Crystal, Symmetry, System, Theory, Result, measured
I2Br, C2, +2% uniaxial strain along [010], r2SCAN+D3(BJ), lowest ω_opt(Γ) (< 0 if imaginary) 28.22 cm⁻¹, -
Ra2ZrSnO6, Fm-3m, -1% biaxial strain in the (001) plane, r2SCAN, crystallographic density Dx 8.547 g cm⁻³; average distance from each atom to its closest neighbor 2.258 Å; shortest Ra–neighbor distance in the first coordination shell 2.947 Å; first-shell Ra bond distance (max.) 2.972 Å; out-of-plane strain normal to (001) 0.699 %, -
Ga5P4Sb, R3m, -, SG4, average volume per atom 21.5 Å^3/atom, -
ordered GaP0.8As0.2, Imm2, -, LDA, calculated lowest direct bandgap 1.418 eV, "GaP0.8As0.2 (alloy, F-43m): smallest direct gap 2.44 eV (polycrystal, 1e+17 carriers per cm³, 300 K, electroreflectance)"